Simulation summary

clean W(110) surface, surface W atom (bonded to 10 W, and to C and Zn of the adsorbate; 0.2 Å above the adsorbate-free surface's top heavy atom) beside intact adsorbed ZnEt2, adsorption density 0.88 nm⁻²; RPBE ΔSCF on r2SCAN+rVV10 geometries (remark: its lab check passed, but had no case like this; at best metastable, as a reacted form is lower); core-level W 4f7/2 binding energy (from the Fermi level, calibrated to one measured line) 31.20 eV; core-level W 4f7/2 binding-energy shift (relative to the substrate's own line) -0.19 eV